Computed values

When TaAlO4 in I-4m2 (cell parameters taken from ScTaO4) is calculated with MACE-MPA-0 (machine-learned potential) (remark: without LO-TO splitting), the highest Γ-point phonon frequency is 582 cm-1.
We ran LDA on WNb2 in P-3m1 (remark: without LO-TO splitting) and found that its highest Γ-point phonon frequency is 226 cm-1.
We ran PET-OMAD-S (machine-learned potential) on NbHf3N4 in R-3m (remark: without LO-TO splitting) and found that its highest Γ-point phonon frequency is 569 cm-1.
We ran MACE-MPA-0 (machine-learned potential) on Ba2PbSnO6 in P4/mmm (remark: without LO-TO splitting) and found that its highest Γ-point phonon frequency is 636 cm-1.